Calculated properties

| crystal | space group | method | mean distance from the Pb site to its first shell of neighbours [Å] |
|---|---|---|---|
| Pb$_4$SOSeTe | Pm | rVV10 | 2.810 |